Computed values

Task: estimate the DFT-PBEsol result for antisite mixing between the sublattices of cubic LuAl2 [Fd-3m, no. 227] (long-range order parameter S = 0.01, with 1 fully ordered and 0 fully disordered) (remark: the lattice partly rebuilt itself on relaxing; a cell changed shape, which a film might not allow).
Answer: typical nearest-neighbour Lu–Lu separation 3.29 angstrom, typical nearest-neighbor distance from Lu to Al 2.91 angstrom and typical nearest-neighbour Al–Al separation 2.65 angstrom